With r²SCAN, we obtain for orthorhombic Cs4NaAu3 [No. 25] an interband imaginary permittivity ε″ at 0.5 eV of 14, an interband imaginary permittivity ε″ at 0.75 eV of 11, an interband imaginary permittivity ε″ at 1 eV of 8.9, an interband imaginary permittivity ε″ at 1.25 eV of 7.8, an interband imaginary permittivity ε″ at 1.5 eV of 5.7 and an interband imaginary permittivity ε″ at 2 eV of 5.2.

Calculations on rhombohedral Mg4Au3 [No. 166] with r²SCAN yield an interband imaginary permittivity ε″ at 3 eV of 6.4 and an interband imaginary permittivity ε″ at 5 eV of 3.8.

With r²SCAN, we obtain for KMnTc2O8 [P-3m1] an interband imaginary permittivity ε″ at 3 eV of 2.7 and an interband imaginary permittivity ε″ at 5 eV of 2.8.

Calculations on tetragonal BaAg6Si2 [No. 123] with r²SCAN yield an interband imaginary permittivity ε″ at 0.5 eV of 31, an interband imaginary permittivity ε″ at 0.75 eV of 34, an interband imaginary permittivity ε″ at 1 eV of 35, an interband imaginary permittivity ε″ at 1.25 eV of 25, an interband imaginary permittivity ε″ at 1.5 eV of 19 and an interband imaginary permittivity ε″ at 2 eV of 14.